First-principles data

| crystal | symmetry | functional | calculated band gap Eg [eV] |
|---|---|---|---|
| SrHfGe2O7 | C2 | r²SCAN+rVV10 | 4.50 |